Calculated properties

According to PBEsol ΔSCF on r2SCAN+rVV10 geometries, a surface Mo atom (bonded to 10 Mo, and to S of the adsorbate; 0.1 Å above the adsorbate-free surface's top heavy atom; one of 2 alike) beside intact adsorbed EtSH on bare Mo(110) (coverage 0.89 per nm²) (remark: its lab check passed, but had no case like this; at best metastable, as a reacted form is lower) has a Mo 3d5/2 BE (vs. E_F, one-point calibration to experiment) of 227.70 eV and a binding energy offset of the molybdenum 3d5/2 photoemission peak from the substrate's own peak of -0.19 eV.